Relaxed structures from a DFT study of interstitial Ga near the interface of amorphous Al2O3 on amorphous InGaZn4O7

They can include metastable forms and reference structures, such as a clean host or a free molecule. Learned potentials proposed many of the starting structures, and made any amorphous part.

A periodic cell (Al52Ga12In11O155Zn44, charge +3), relaxed in r2SCAN:
274
Lattice="11 0 0 0 11 0 0 0 25.5228" pbc="T T T"
O 2.218 0.363 -0.001
Al 3.669 1.377 0.08
Zn 3.61 4.418 0.091
O 5.578 3.952 0.176
O 8.594 7.754 0.176
Zn 0.608 1.389 0.254
Al 10.681 4.607 0.332
Zn 2.215 6.993 0.402
Zn 5.107 8.644 0.397
Ga 6.679 0.516 0.498
Zn 10.517 7.887 0.574
O 7.044 9.744 0.561
In 7.573 5.793 0.687
O 3.229 8.845 0.813
Zn 8.646 2.307 1.419
O 3 5.623 1.439
O 6.027 7.193 1.401
O 3.987 1.906 1.727
O 10.444 1.565 1.837
O 6.906 1.368 2.109
O 7.785 3.975 2.072
O 10.853 4.487 2.124
O 0.893 7.588 2.098
In 7.759 8.444 2.127
In 5.734 3.195 2.303
Zn 4.484 6.523 2.386
O 8.702 6.589 2.549
Zn 1.368 5.677 2.598
Zn 2.379 8.899 2.676
Zn 10.741 10.893 2.797
O 9.565 9.349 2.948
O 1.694 10.69 3.027
Ga 3.07 0.962 3.066
Zn 0.345 2.795 3.173
O 4.898 4.88 3.326
In 8.96 4.824 3.649
Zn 10.514 7.687 3.556
O 3.816 7.896 3.63
O 6.97 9.568 3.656
Zn 6.351 0.594 3.82
O 2.175 2.446 3.805
O 4.437 10.971 3.788
O 5.479 2.487 4.409
Zn 5.261 8.977 4.441
O 1.956 5.464 4.457
Ga 8.677 10.007 4.604
O 10.217 3.379 4.715
In 3.44 3.861 4.663
O 10.302 0.163 4.783
Zn 5.753 5.778 4.84
O 0.974 8.384 4.823
O 9.973 6.319 5.044
Zn 2.639 7.28 5.091
Zn 1.057 10.345 5.221
O 7.681 0.424 5.344
O 7.578 5.028 5.283
Zn 4.374 0.617 5.646
O 6.378 7.407 5.574
In 0.382 4.849 5.774
O 8.954 8.644 5.819
Zn 9.444 1.593 5.866
Ga 8.15 6.874 5.93
O 2.51 0.325 6.12
O 4.665 4.673 6.093
In 6.468 3.264 6.168
O 5.001 9.771 6.212
In 10.802 7.979 6.583
O 1.85 3.638 6.684
O 3.293 7.695 6.849
Zn 6.653 10.763 6.878
Zn 1.569 1.711 6.953
O 5.457 1.455 7.072
O 8.212 2.459 7.122
Zn 5.396 8.134 7.233
Zn 2.967 9.635 7.264
O 0.869 9.551 7.357
O 10.753 1.537 7.533
O 0.56 6.202 7.475
O 8.717 6.868 7.763
Zn 4.67 5.103 7.979
O 6.234 4.003 8.224
Zn 2.351 6.839 8.257
O 6.765 9.553 8.375
Zn 4.223 1.188 8.548
Zn 9.713 2.881 8.467
Ga 1.968 3.866 8.545
O 5.601 6.737 8.539
Zn 0.098 10.875 8.495
Zn 6.951 2.261 8.705
Zn 7.287 5.61 8.783
O 2.59 2.159 8.909
O 3.858 10.297 8.889
Zn 10.236 5.766 8.976
O 3.112 5.161 9.147
In 8.308 8.441 9.21
O 8.796 4.459 9.259
O 0.401 4.039 9.46
O 9.566 10.1 9.565
O 5.703 1.316 9.927
O 2.183 7.76 9.89
O 8.593 1.986 10.047
Zn 5.65 10.159 9.977
O 1.18 0.014 10.159
O 10.277 7.124 10.418
Zn 5.515 7.231 10.401
O 7.498 7.008 10.485
Ga 8.526 0.273 10.643
In 2.831 9.602 10.615
Ga 8.39 3.667 10.934
In 2.136 1.724 10.975
Ga 0.965 7.25 11.132
Zn 3.404 5.106 11.181
O 4.72 8.808 11.203
Zn 10.858 10.026 11.168
O 7.23 10.148 11.166
O 6.606 3.782 11.339
Ga 5.377 2.396 11.361
Zn 0.363 4.356 11.426
O 3.699 3.181 11.551
O 3.413 0.276 11.782
O 9.537 4.786 11.842
O 4.862 6.114 11.934
Zn 8.866 6.805 11.886
O 1.643 5.752 12.066
O 0.97 8.821 12.089
O 9.604 0.124 12.177
O 0.589 2.551 12.162
Zn 6.306 5.166 12.715
Ga 10.112 1.674 12.994
Zn 4.72 7.849 12.958
Zn 7.636 9.709 12.97
O 5.558 1.534 13.098
O 8.506 2.615 13.083
Al 3.987 0.535 13.399
O 8.947 8.315 13.411
O 7.867 5.976 13.557
Zn 10.863 8.63 13.721
Zn 9.148 4.55 13.755
O 3.011 7.559 13.855
Zn 4.204 3.245 13.961
Al 1.988 6.102 13.979
O 6.299 8.413 14.052
O 3.005 1.703 14.164
Ga 7.027 2.211 14.153
Zn 1.394 2.801 14.173
O 6.144 3.935 14.294
O 2.689 4.466 14.25
O 0.36 6.851 14.333
O 4.163 10.036 14.353
O 10.968 1.371 14.532
Al 7.726 7.419 14.617
O 7.144 10.796 14.585
O 10.7 4.164 14.654
O 1.206 9.721 14.8
Al 2.802 8.951 14.909
Al 5.741 9.811 15.223
Al 0.302 0.033 15.56
O 7.834 1.921 15.84
Al 5.922 4.803 15.922
O 9.644 10.306 15.883
Al 8.105 0.198 16.011
O 4.386 5.68 16.032
O 6.827 6.489 16.014
O 4.538 3.224 16.089
O 1.919 6.006 16.124
Al 0.336 6.764 16.075
O 9.046 7.504 16.092
Al 3.025 4.394 16.151
O 1.555 3.237 16.323
Al 10.888 3.88 16.316
O 5.309 0.222 16.557
O 3.163 8.436 16.566
O 6.308 8.964 16.681
O 7.563 4.344 16.829
Al 8.304 5.971 16.948
Al 9.729 8.918 16.961
O 0.826 0.539 17.093
Al 4.846 1.838 17.102
O 10.376 5.575 17.124
O 0.367 8.255 17.085
O 9.921 2.938 17.355
Al 3.424 6.481 17.363
Al 8.04 2.719 17.48
Al 1.633 1.964 17.557
O 7.717 10.957 17.729
Al 6.298 7.568 17.786
Al 1.962 8.727 17.82
O 3.302 1.556 17.968
O 3.093 4.705 17.98
Al 6.05 10.307 17.97
O 6.209 2.495 18.117
O 4.941 6.633 18.427
O 7.702 6.613 18.501
O 2.315 7.202 18.628
O 9.483 9.441 18.616
O 2.279 10.082 18.858
O 1.127 2.928 18.975
Ga 10.633 5.694 18.999
O 8.715 1.883 19.06
O 5.95 8.878 19.073
Al 8.875 0.121 19.2
Al 10.221 2.83 19.227
O 5.137 0.237 19.349
Al 3.377 0.4 19.303
O 9.331 4.452 19.415
Al 2.599 4.119 19.535
Al 5.791 3.091 19.695
O 6.443 4.719 20.003
Al 8.094 5.596 20.047
Al 5.157 5.951 20.041
O 9.666 6.879 20.048
Al 10.071 8.566 19.987
O 4.004 3.075 20.136
O 1.052 5.284 20.077
O 10.649 0.225 20.213
O 0.786 8.488 20.227
Al 2.151 7.091 20.387
Al 1.187 10.224 20.387
O 3.524 5.581 20.599
Al 5.089 8.662 20.592
O 7.754 10.826 20.551
O 2.441 0.452 20.83
Al 6.138 0.375 20.907
O 10.621 2.834 21.026
O 3.366 8.355 21.009
O 6.012 2.116 21.151
O 5.869 7.147 21.166
O 9.28 9.03 21.447
Al 0.529 4.24 21.497
O 5.314 10.002 21.669
Al 10.841 1.236 21.804
Al 4.387 2.627 21.867
O 8.424 5.729 21.874
O 2.179 3.81 22.011
O 1.864 6.668 22.133
Al 9.041 7.405 22.197
Al 8.405 10.449 22.204
O 0.762 10.288 22.386
O 9.264 1.059 22.539
Al 3.283 5.335 22.522
Al 2.396 0.37 22.634
O 4.041 1.149 22.753
O 4.736 4.106 22.801
Al 3.027 8.076 22.805
O 10.716 4.892 22.916
O 6.863 0.326 22.986
O 1.165 1.665 23.03
O 7.629 7.95 23.047
Al 5.995 7.213 23.092
O 4.238 6.809 23.165
O 10.488 7.583 23.21
O 7.578 3.417 23.307
Al 8.876 4.715 23.302
Al 5.102 10.571 23.405
Al 7.939 1.687 23.516
O 3.219 9.878 23.475
Al 0.819 6.386 23.644
Al 10.698 9.353 23.564
Al 1.724 3.279 23.824
O 9.016 9.9 23.846
Al 6.063 4.217 23.998
O 2.277 5.1 24.078
O 6.645 5.854 24.127
O 5.725 8.871 24.093
O 1.943 7.904 24.232
Al 7.732 8.889 24.582
O 3.133 2.772 24.756
O 5.07 0.417 25.092
O 0.456 3.206 25.123
O 9.073 4.761 25.092
Al 2.161 9.602 25.085
O 8.022 1.521 25.247
O 0.341 9.552 25.221
O 0.332 6.178 25.398

A periodic cell (Al52Ga12In11O155Zn44, charge +3), relaxed in r2SCAN:
274
Lattice="11 0 0 0 11 0 0 0 25.5228" pbc="T T T"
Al 3.637 1.367 0.023
Zn 3.557 4.358 0.054
Zn 0.578 1.351 0.246
O 5.515 3.886 0.184
O 8.594 7.755 0.178
Al 10.709 4.575 0.36
Zn 2.237 7.024 0.437
Zn 5.114 8.641 0.416
Ga 6.655 0.503 0.531
Zn 10.538 7.882 0.45
O 7.025 9.733 0.587
In 7.602 5.826 0.701
O 3.227 8.875 0.792
Zn 8.618 2.316 1.427
O 3.002 5.593 1.4
O 6.034 7.2 1.443
O 3.927 1.903 1.679
O 10.426 1.567 1.829
O 6.873 1.374 2.13
O 7.765 3.99 2.065
O 10.872 4.464 2.144
O 0.905 7.59 2.079
In 7.764 8.453 2.135
In 5.708 3.199 2.283
Zn 4.474 6.506 2.369
Zn 1.381 5.672 2.582
O 8.717 6.593 2.562
Zn 2.389 8.911 2.637
Zn 10.692 10.892 2.761
Ga 3.059 0.967 3.037
O 9.558 9.344 2.959
O 1.669 10.695 2.995
Zn 0.331 2.768 3.186
O 4.863 4.872 3.316
Zn 10.505 7.665 3.51
In 8.944 4.811 3.648
O 3.812 7.904 3.601
O 6.969 9.596 3.653
O 2.157 2.42 3.817
O 4.397 10.983 3.807
Zn 6.314 0.62 3.858
O 5.479 2.507 4.382
O 1.962 5.46 4.444
Zn 5.285 8.945 4.427
Ga 8.663 10.016 4.608
O 10.191 3.362 4.715
In 3.433 3.83 4.662
O 10.296 0.169 4.769
Zn 5.746 5.747 4.816
O 0.956 8.399 4.822
O 9.962 6.323 5.029
Zn 2.628 7.292 5.052
Zn 1.075 10.356 5.066
O 7.568 5.009 5.28
O 7.684 0.444 5.354
O 6.36 7.384 5.541
Zn 4.295 0.507 5.693
In 0.379 4.828 5.733
O 8.924 8.653 5.829
Zn 9.421 1.569 5.896
Ga 8.134 6.867 5.894
O 4.653 4.661 6.081
O 2.429 0.21 6.163
In 6.445 3.239 6.172
O 5.088 9.757 6.191
O 1.818 3.558 6.636
In 10.785 7.979 6.557
O 3.271 7.722 6.81
Zn 6.661 10.79 6.9
O 5.399 1.454 7.035
Zn 1.496 1.631 6.961
O 8.185 2.447 7.154
Zn 5.33 8.135 7.204
O 0.567 6.168 7.41
Zn 2.803 9.588 7.391
O 10.699 1.457 7.581
O 0.799 9.411 7.59
O 8.697 6.852 7.726
Zn 4.67 5.117 7.948
O 6.223 4.02 8.225
Zn 2.331 6.805 8.186
Zn 4.214 1.173 8.539
Zn 9.691 2.846 8.504
Ga 1.954 3.81 8.486
O 5.58 6.761 8.514
O 6.779 9.649 8.451
Zn 0.042 10.829 8.621
Zn 6.953 2.294 8.744
Zn 7.276 5.631 8.765
O 2.542 2.1 8.877
Zn 10.213 5.734 8.86
O 3.83 10.295 8.906
O 3.089 5.114 9.075
In 8.334 8.466 9.123
O 8.772 4.47 9.27
O 0.376 3.987 9.393
O 9.502 10.108 9.706
O 2.382 7.699 9.844
O 5.658 1.393 9.925
O 8.57 2.037 10.107
Zn 5.679 10.231 10.051
O 10.372 7.115 10.229
O 1.111 10.967 10.286
O 7.51 7.058 10.429
Zn 5.518 7.287 10.365
In 2.827 9.604 10.654
Ga 8.517 0.335 10.771
In 2.116 1.691 10.941
Ga 8.357 3.731 10.967
Ga 1.028 7.269 10.956
Zn 3.477 5.123 11.057
O 4.753 8.847 11.216
Zn 0.319 4.398 11.304
Ga 5.333 2.458 11.369
O 6.577 3.844 11.409
Zn 10.743 9.905 11.352
O 7.12 10.406 11.379
O 3.637 3.21 11.503
O 3.458 0.315 11.782
O 9.534 4.899 11.817
Zn 8.945 6.907 11.761
O 4.873 6.142 11.917
O 1.666 5.755 11.951
O 1.162 8.767 12.022
O 9.688 0.3 12.235
O 0.611 2.624 12.165
O 9.363 8.578 12.716
Zn 6.348 5.276 12.765
Zn 4.786 7.892 12.931
Ga 10.107 1.85 13.031
Zn 7.736 9.602 13.009
O 8.498 2.776 13.097
O 5.524 1.662 13.157
Al 3.993 0.589 13.406
O 7.914 6.139 13.609
Al 2.039 6.164 13.711
Zn 0.014 8.588 13.69
Zn 9.239 4.793 13.761
Zn 1.538 3.061 13.893
O 3.079 7.583 13.86
O 2.961 1.77 14.12
Ga 7.011 2.376 14.129
Zn 4.239 3.282 14.084
O 6.364 8.364 14.079
O 2.701 4.614 14.302
O 6.105 4.066 14.381
O 0.506 6.818 14.36
O 4.186 10.068 14.355
O 10.742 4.08 14.522
O 7.163 10.713 14.576
O 10.776 1.501 14.726
O 1.243 9.816 14.759
Al 7.573 7.291 14.932
Al 2.82 8.983 14.895
Al 5.768 9.796 15.224
Al 0.272 0.029 15.591
O 7.705 1.889 15.789
Al 10.748 2.963 15.835
O 9.103 7.654 15.853
O 9.644 10.347 15.926
Al 8.076 0.173 15.983
Al 5.883 4.85 16.064
O 4.26 5.633 16.142
Al 0.164 6.729 16.076
O 4.445 3.202 16.163
Al 2.94 4.389 16.218
O 6.656 6.479 16.165
O 1.513 3.172 16.261
O 5.255 0.184 16.598
O 1.756 5.912 16.554
O 3.126 8.411 16.552
O 6.382 8.954 16.675
O 7.395 4.275 16.973
O 0.358 8.301 17.007
Al 9.691 8.904 16.962
O 0.717 0.696 17.09
Al 4.779 1.798 17.162
O 9.678 3.006 17.182
O 10.348 5.648 17.226
Al 3.479 6.658 17.354
Al 7.868 2.594 17.46
Al 1.622 2.032 17.625
Al 8.638 5.345 17.683
O 7.712 10.99 17.723
Al 6.404 7.473 17.751
Al 1.89 8.719 17.832
Al 6.06 10.262 17.977
O 3.248 1.565 18.071
Ga 0.973 5.024 18.118
O 6.138 2.41 18.174
O 2.883 4.514 18.201
O 4.984 6.568 18.411
O 7.745 6.606 18.576
O 2.425 7.266 18.66
O 9.468 9.412 18.655
O 0.782 3.13 18.764
O 2.207 10.107 18.815
O 8.658 1.881 19.045
O 5.93 8.823 19.044
Al 10.003 3.015 19.14
Al 8.903 0.118 19.209
O 9.092 4.543 19.242
Al 3.381 0.325 19.322
O 5.142 0.178 19.375
Al 5.914 3.076 19.768
Al 2.839 4.193 19.963
O 1.048 5.462 19.97
Al 5.272 5.98 20.046
O 6.488 4.713 20.088
O 0.731 8.492 20.142
Al 9.992 8.523 20.072
O 10.669 0.323 20.22
O 4.157 3.031 20.247
Al 8.142 5.678 20.233
Al 2.023 7.151 20.372
Al 1.15 10.23 20.431
O 9.364 6.996 20.481
Al 5.077 8.648 20.581
O 7.804 10.747 20.57
O 3.678 5.618 20.669
O 2.459 0.443 20.81
Al 6.184 0.306 20.919
O 10.486 3.032 20.929
O 3.339 8.37 20.988
O 6.162 2.054 21.192
O 5.921 7.175 21.179
Al 0.457 4.439 21.338
Al 10.757 1.448 21.684
O 2.143 3.902 21.718
O 9.567 9.195 21.66
O 5.338 9.96 21.684
Al 4.575 2.561 21.946
O 8.367 5.595 22.074
O 1.859 6.673 22.11
Al 9.065 7.329 22.221
Al 8.448 10.472 22.26
O 0.927 10.174 22.375
O 9.262 1.129 22.541
Al 3.337 5.363 22.515
Al 2.391 0.355 22.605
O 4.068 1.107 22.754
O 4.756 4.082 22.843
Al 3.029 8.085 22.782
O 1.141 1.72 22.86
O 10.785 4.825 22.93
O 6.876 0.297 23.007
O 7.661 7.989 23.011
O 4.256 6.827 23.147
Al 6.023 7.233 23.109
O 10.483 7.509 23.284
O 7.564 3.387 23.418
Al 8.955 4.6 23.371
Al 10.653 9.33 23.413
Al 5.111 10.53 23.42
O 3.27 9.849 23.48
Al 7.923 1.662 23.567
Al 0.854 6.36 23.655
Al 1.637 3.274 23.75
O 9.011 9.957 23.925
O 2.271 5.027 23.97
Al 6.073 4.243 24.057
O 5.762 8.856 24.117
O 6.575 5.901 24.235
O 1.99 7.844 24.234
Al 7.739 8.905 24.586
O 3.064 2.737 24.671
Al 2.149 9.579 25.02
O 5.063 0.409 25.095
O 0.426 3.164 25.1
O 9.101 4.738 25.143
O 0.339 9.515 25.112
O 8.025 1.476 25.289
O 2.182 0.353 25.426
O 0.391 6.125 25.414

A periodic cell (Al52Ga12In11O155Zn44, charge +2, net moment 1 μB), relaxed in r2SCAN:
274
Lattice="11 0 0 0 11 0 0 0 25.5228" pbc="T T T"
Al 3.669 1.368 0.038
Zn 3.629 4.378 0.032
O 5.582 3.935 0.18
O 8.644 7.761 0.175
Zn 0.616 1.33 0.323
Al 10.748 4.596 0.382
Zn 10.587 7.877 0.438
Zn 5.151 8.633 0.422
Ga 6.681 0.507 0.528
Zn 2.275 7.05 0.459
O 7.065 9.739 0.594
In 7.645 5.825 0.698
O 3.263 8.889 0.793
Zn 8.644 2.315 1.434
O 3.041 5.591 1.387
O 6.07 7.197 1.437
O 3.963 1.902 1.686
O 10.433 1.554 1.855
O 6.899 1.377 2.131
O 7.787 3.992 2.062
O 0.93 7.589 2.059
In 7.796 8.45 2.148
O 10.896 4.486 2.158
In 5.728 3.198 2.3
Zn 4.513 6.498 2.373
O 8.752 6.589 2.549
Zn 1.422 5.671 2.594
Zn 2.397 8.92 2.666
Zn 10.734 10.892 2.836
O 9.575 9.343 2.997
O 1.695 10.706 2.964
Ga 3.078 0.965 3.051
Zn 0.344 2.784 3.2
O 4.892 4.865 3.332
Zn 10.532 7.657 3.503
O 3.825 7.888 3.6
In 8.954 4.817 3.662
O 6.985 9.569 3.678
Zn 6.365 0.584 3.835
O 2.175 2.434 3.8
O 4.441 10.96 3.766
O 5.454 2.466 4.425
Zn 5.261 8.975 4.431
O 1.958 5.462 4.464
Ga 8.683 9.998 4.649
O 10.196 3.363 4.725
In 3.431 3.845 4.678
O 10.307 0.163 4.813
Zn 5.75 5.779 4.836
O 0.992 8.4 4.785
O 9.96 6.342 5.046
Zn 2.65 7.275 5.067
Zn 1.067 10.354 5.225
O 7.567 5.02 5.285
O 7.683 0.424 5.373
Zn 4.39 0.647 5.623
O 6.378 7.41 5.571
In 0.368 4.844 5.779
Zn 9.433 1.604 5.884
Ga 8.149 6.869 5.938
O 8.938 8.659 5.902
O 2.523 0.347 6.096
O 4.667 4.676 6.087
In 6.458 3.263 6.178
O 4.997 9.776 6.203
In 10.83 8.003 6.542
O 1.847 3.617 6.688
O 3.293 7.695 6.83
Zn 1.525 1.692 6.932
Zn 6.643 10.754 6.9
O 5.453 1.449 7.095
O 8.198 2.47 7.145
Zn 5.396 8.127 7.226
Zn 2.994 9.646 7.213
O 0.886 9.575 7.351
O 0.525 6.221 7.471
O 10.732 1.517 7.569
O 8.63 6.801 7.782
Zn 4.625 5.093 7.96
O 6.176 3.981 8.249
Zn 2.317 6.84 8.213
O 6.76 9.536 8.399
Zn 4.183 1.206 8.548
Zn 9.681 2.874 8.497
Ga 1.92 3.83 8.55
O 5.547 6.723 8.541
Zn 0.074 10.85 8.527
Zn 6.921 2.241 8.707
Zn 7.228 5.588 8.778
Zn 10.15 5.75 8.908
O 3.864 10.298 8.854
O 2.55 2.148 8.982
O 3.054 5.16 9.114
In 8.321 8.411 9.209
O 8.724 4.442 9.308
O 0.333 4.045 9.429
O 9.547 10.096 9.621
O 2.112 7.785 9.842
O 5.662 1.321 9.943
Zn 5.643 10.163 9.983
O 8.546 1.978 10.083
O 1.152 10.99 10.216
O 10.16 7.125 10.361
Zn 5.472 7.222 10.393
O 7.433 7.037 10.522
In 2.82 9.605 10.539
Ga 8.487 0.262 10.677
Ga 8.303 3.657 10.971
Ga 0.851 7.274 11.024
In 2.096 1.71 11.06
Zn 3.385 5.113 11.078
O 4.679 8.797 11.181
O 7.178 10.165 11.228
Zn 10.83 10.055 11.256
Ga 5.295 2.405 11.354
O 6.518 3.796 11.39
Zn 0.237 4.331 11.376
O 3.636 3.221 11.574
O 3.455 0.242 11.717
O 9.442 4.827 11.868
Zn 8.77 6.792 11.906
O 1.566 5.76 11.953
O 4.774 6.124 11.952
O 0.455 2.534 12.144
O 0.856 8.737 12.133
O 9.537 0.11 12.246
Zn 6.181 5.154 12.769
Zn 4.745 7.895 12.936
O 8.375 2.615 13.045
Zn 7.653 9.688 13.007
O 5.43 1.582 13.129
Ga 9.999 1.691 13.055
Al 3.908 0.527 13.366
O 8.926 8.254 13.537
O 7.734 5.966 13.642
Al 1.976 6.132 13.704
Zn 9.004 4.558 13.763
O 3.026 7.555 13.846
Zn 10.845 8.533 13.797
O 2.774 1.701 13.878
Zn 4.054 3.234 13.973
Ga 6.899 2.232 14.131
Zn 1.26 2.831 14.121
O 6.27 8.442 14.088
O 2.555 4.571 14.315
O 6.004 3.965 14.412
O 0.487 6.769 14.442
O 4.125 10.079 14.401
O 10.544 3.935 14.524
O 10.814 1.319 14.615
O 7.113 10.838 14.562
Al 7.699 7.4 14.733
O 1.179 9.687 14.841
Al 2.785 8.936 14.909
Al 5.751 9.851 15.241
Al 0.24 10.977 15.609
O 7.687 1.913 15.767
Al 6.039 5.04 15.924
Al 8.082 0.186 16.012
O 4.089 2.954 15.988
O 9.592 10.222 15.957
O 6.671 6.695 16.057
Al 10.63 3.58 16.189
Al 2.927 4.328 16.16
O 4.327 5.502 16.174
Al 0.217 6.694 16.156
O 9.205 7.317 16.25
O 1.394 3.204 16.314
O 3.183 8.369 16.553
O 5.22 0.218 16.658
O 1.831 5.897 16.656
O 6.63 9.155 16.678
O 7.564 4.434 16.79
O 10.468 5.251 16.97
O 0.803 0.527 17.12
Al 9.727 8.851 17.081
Al 4.686 1.856 17.159
O 0.4 8.226 17.161
O 9.625 2.714 17.313
Al 7.801 2.697 17.375
Al 3.533 6.595 17.379
Al 8.691 5.676 17.49
Al 1.525 1.984 17.63
Al 6.422 7.611 17.691
O 7.749 0.24 17.79
Al 1.991 8.742 17.865
O 6.079 2.613 18.028
Al 6.112 10.404 18.014
O 3.19 1.636 18.151
O 2.959 4.477 18.269
Ga 1.119 4.995 18.262
O 5.077 6.584 18.362
O 7.736 6.748 18.545
O 2.527 7.286 18.701
O 9.454 9.545 18.686
O 0.695 3.153 18.753
O 2.348 10.114 18.875
O 5.834 8.914 18.968
O 9.21 4.774 19.065
Al 9.886 3.138 19.167
Al 8.879 0.295 19.26
O 8.32 2.19 19.294
O 5.242 0.321 19.429
Al 3.459 0.407 19.371
Al 6.349 2.967 19.77
Al 3.194 4.074 19.961
O 0.871 5.684 19.964
Al 5.442 5.965 19.98
O 6.68 4.712 20.061
O 0.742 8.604 20.133
Al 10 8.676 20.097
O 10.662 0.466 20.184
O 4.471 2.946 20.239
Al 8.239 5.767 20.159
Al 1.966 7.227 20.364
Al 1.193 10.332 20.423
O 9.315 7.171 20.45
Al 5.077 8.639 20.549
O 3.887 5.558 20.648
O 7.856 10.751 20.607
O 2.481 0.546 20.819
O 10.44 3.143 20.935
Al 6.243 0.298 21.004
O 3.355 8.382 20.992
O 6.011 7.209 21.119
O 6.383 2.04 21.314
Al 0.556 4.486 21.274
O 2.241 3.924 21.495
Al 10.77 1.559 21.687
O 9.669 9.288 21.715
O 5.372 9.93 21.681
Al 4.771 2.558 21.951
O 8.534 5.617 22.026
O 1.941 6.655 22.076
Al 9.131 7.356 22.214
Al 8.505 10.497 22.314
Al 3.432 5.354 22.446
O 0.967 10.274 22.365
Al 2.437 0.428 22.613
O 9.295 1.17 22.557
O 4.158 1.114 22.726
O 1.18 1.825 22.835
Al 3.102 8.077 22.77
O 4.839 4.076 22.852
O 10.924 4.788 22.932
O 6.919 0.263 23.038
O 7.729 8.037 22.991
O 4.337 6.826 23.1
Al 6.093 7.262 23.072
O 10.573 7.519 23.242
Al 9.064 4.611 23.342
O 7.639 3.437 23.41
Al 10.713 9.359 23.399
Al 5.139 10.508 23.43
Al 7.928 1.702 23.549
O 3.312 9.861 23.467
Al 0.938 6.351 23.633
Al 1.644 3.292 23.834
O 2.352 4.997 23.895
O 9.075 9.979 23.969
Al 6.15 4.285 24.055
O 5.808 8.851 24.119
O 6.657 5.94 24.197
O 2.072 7.825 24.216
Al 7.792 8.918 24.598
O 3.105 2.741 24.687
Al 2.207 9.579 25.004
O 5.084 0.399 25.098
O 9.167 4.772 25.118
O 0.407 9.495 25.088
O 0.466 3.161 25.174
O 8.014 1.516 25.275
O 2.21 0.367 25.372
O 0.467 6.117 25.388
